First-principles data

crystal, system, method, remark, "formation plus migration energy for long-range diffusion, from the lowest-energy site, charge state +1 [eV]"
interstitial H in amorphous InGaZnO4 (cooled at 270 K/ps), "168-atom sample no. 4, Fermi level at the conduction band minimum, against ½H2", DFT (r2SCAN), "a learned potential made the glass; the activation energy is too high, to judge by measurements", 0.06